Computed values

formula, space group, theory, result
Ta2MoMn, #225, MACE-MPA-0 (machine-learned potential), Voigt–Reuss–Hill shear modulus 99.54 GPa; aggregate Young's modulus Y (VRH) 265.6 GPa; stiffness matrix element C11 447.4 GPa; stiffness matrix element C12 176.8 GPa; stiffness matrix element C44 80.91 GPa; Poisson's ratio (Voigt–Reuss–Hill average) 0.334
Sc4InGaC2, #166, PET-MAD-S 1.6 (machine-learned potential), Voigt–Reuss–Hill shear modulus 39.11 GPa; aggregate Young's modulus Y (VRH) 100.4 GPa; stiffness matrix element C11 148.4 GPa; stiffness matrix element C12 49.20 GPa; stiffness matrix element C13 32.60 GPa; stiffness matrix element C33 168.8 GPa